Computed values

[PET-MAD-S 1.6 (machine-learned potential)] alpha-quartz SiO2, (11-20) in-plane biaxial strain of +1.5%, no out-of-plane cell relaxation: energy relative to the unstrained cell = 1.943 meV/atom, mean in-plane stress, positive in tension = 1.622 GPa
[PET-OMAD-S (machine-learned potential)] hexagonal LaSb2As3 in P-6m2, +0.75% equibiaxial strain in (10-10): energy relative to the unstrained cell = 0.632 meV/atom, mean in-plane stress, positive in tension = 0.562 GPa
[GFN1-xTB (tight binding)] γ-Si3N4 in Fd-3m, -0.5% equibiaxial strain in (001): energy relative to the unstrained cell = 0.735 meV/atom, mean in-plane stress, positive in tension = -2.630 GPa
[GGA-PBE] YScO3 in P63/mmc, -1.5% biaxial strain in the (0001) plane: energy relative to the unstrained cell = 5.955 meV/atom, mean in-plane stress, positive in tension = -4.549 GPa
[rev-vdW-DF2] BAs in P63/mmc, +1% biaxial strain in the (0001) plane, other dimensions held: energy relative to the unstrained cell = 4.767 meV/atom, mean in-plane stress, positive in tension = 4.131 GPa
[MACE-MPA-0 (machine-learned potential)] orthorhombic RhCo3 in Cmmm, -0.8% equibiaxial strain in (010): energy relative to the unstrained cell = 1.570 meV/atom, mean in-plane stress, positive in tension = -2.651 GPa
[PET-OMAD-S (machine-learned potential)] monoclinic PbGeO3 in Cm, uniaxially strained by +2% along [100]: energy relative to the unstrained cell = 0.489 meV/atom, uniaxial stress, positive in tension = 0.533 GPa
[PET-MAD-S 1.6 (machine-learned potential)] orthorhombic NbCr2Si6 in C222, -1% equibiaxial strain in (001): energy relative to the unstrained cell = 2.931 meV/atom, mean in-plane stress, positive in tension = -3.762 GPa
[MACE-MPA-0+D3(BJ) (machine-learned potential)] Hf3SnSe2S6, sheet, +0.75% biaxial strain in its plane: energy relative to the unstrained cell = 1.210 meV/atom, mean in-plane stress, positive in tension = 0.632 N/m
[r²SCAN] monoclinic Hg2ZnTe3 in C2, (100) in-plane biaxial strain of +2%, no out-of-plane cell relaxation: energy relative to the unstrained cell = 3.307 meV/atom, mean in-plane stress, positive in tension = 0.799 GPa
[MACE-MPA-0 (machine-learned potential)] monoclinic HfWTi2O8 in Cm, +4.5% uniaxial deformation along [010], cell otherwise fixed: energy relative to the unstrained cell = 18.17 meV/atom, uniaxial stress, positive in tension = 9.033 GPa
[EAM (force field)] tetragonal W2CuAl5 in P4/mmm, -1.6% equibiaxial strain in (110): energy relative to the unstrained cell = 5.524 meV/atom, mean in-plane stress, positive in tension = -3.488 GPa
[LDA] InGaN2 in P3m1, +2% biaxial strain in the (10-10) plane, other dimensions held: energy relative to the unstrained cell = 12.63 meV/atom, mean in-plane stress, positive in tension = 7.468 GPa
[GFN1-xTB (tight binding)] tetragonal ordered Hf0.2Ti0.8N in I4/m, -2.4% uniaxial deformation along [100], cell otherwise fixed: energy relative to the unstrained cell = 6.251 meV/atom, uniaxial stress, positive in tension = -9.957 GPa
[PET-MAD-S 1.6 (machine-learned potential)] hexagonal ZrN in P63/mmc, -0.5% equibiaxial strain in (11-20): energy relative to the unstrained cell = 1.006 meV/atom, mean in-plane stress, positive in tension = -2.784 GPa
[GGA-PBEsol] In2PAs in Pmm2, +4.5% biaxial strain in the (001) plane: energy relative to the unstrained cell = 23.82 meV/atom, mean in-plane stress, positive in tension = 3.083 GPa
[PET-MAD-S 1.6 (machine-learned potential)] trigonal InGaPSb in P3m1, +1% equibiaxial strain in (0001): energy relative to the unstrained cell = 1.682 meV/atom, mean in-plane stress, positive in tension = 0.944 GPa
[MACE-MPA-0 (machine-learned potential)] trigonal La2Y2Lu2O9 in P3m1, uniaxially strained by +1.2% along [0001]: energy relative to the unstrained cell = 0.753 meV/atom, uniaxial stress, positive in tension = 1.418 GPa
[rigid-ion Morse (force field)] orthorhombic SrTiO3 in Imma, (001) in-plane biaxial strain of -2.4%, no out-of-plane cell relaxation (remark: doubtful): energy relative to the unstrained cell = 19.16 meV/atom, mean in-plane stress, positive in tension = -11.25 GPa
[MACE-MPA-0 (machine-learned potential)] Pb4GeSeTe4 in R3m, +1.6% biaxial strain in the (0001) plane: energy relative to the unstrained cell = 2.716 meV/atom, mean in-plane stress, positive in tension = 0.820 GPa
[PW91] CsLuS2 in P63/mmc, +3% biaxial strain in the (0001) plane: energy relative to the unstrained cell = 13.99 meV/atom, mean in-plane stress, positive in tension = 2.599 GPa
[GGA-PBEsol] monoclinic K2SnGeCl6 in Pm, +1.5% equibiaxial strain in (100): energy relative to the unstrained cell = 0.400 meV/atom, mean in-plane stress, positive in tension = 0.224 GPa
[GGA-PBE] rhombohedral LaYAl2O6 in R32, uniaxially strained by -1% along [0001]: energy relative to the unstrained cell = 1.217 meV/atom, uniaxial stress, positive in tension = -3.373 GPa
[GGA-PBEsol] rhombohedral Zn7S4Se3 in R3m, -2.4% equibiaxial strain in (0001): energy relative to the unstrained cell = 11.66 meV/atom, mean in-plane stress, positive in tension = -3.712 GPa
[PET-OMAD-S (machine-learned potential)] monoclinic GeSi2N4 in P21/m, +2.4% uniaxial deformation along [001], cell otherwise fixed: energy relative to the unstrained cell = 7.213 meV/atom, uniaxial stress, positive in tension = 8.612 GPa
[PET-OMat-S (machine-learned potential)] orthorhombic TiWSi4 in Amm2, -2.4% equibiaxial strain in (001): energy relative to the unstrained cell = 14.47 meV/atom, mean in-plane stress, positive in tension = -6.825 GPa
[LDA] orthorhombic Pb2ZrTiO6 in Pmm2, +1.5% equibiaxial strain in (010): energy relative to the unstrained cell = 3.859 meV/atom, mean in-plane stress, positive in tension = 2.991 GPa
[GGA-PBEsol] tetragonal MgCu2SnTe4 in I-4, uniaxially strained by -0.5% along [001]: energy relative to the unstrained cell = 0.077 meV/atom, uniaxial stress, positive in tension = -0.153 GPa
[GGA-PBEsol] monoclinic In6PAs5 in Cm, -3% equibiaxial strain in (100): energy relative to the unstrained cell = 12.46 meV/atom, mean in-plane stress, positive in tension = -2.490 GPa
[SevenNet-l3i5 (machine-learned potential)] tetragonal Th3Si2 in P4/mbm, +2% equibiaxial strain in (100): energy relative to the unstrained cell = 8.104 meV/atom, mean in-plane stress, positive in tension = 2.479 GPa
[r²SCAN] stannite Cu2HgGeS4, +2.25% equibiaxial strain in (001): energy relative to the unstrained cell = 5.017 meV/atom, mean in-plane stress, positive in tension = 1.774 GPa
[SevenNet-0 (machine-learned potential)] TiNbGeSi3 in C2, -1% uniaxial strain along [100]: energy relative to the unstrained cell = 0.706 meV/atom, uniaxial stress, positive in tension = -1.535 GPa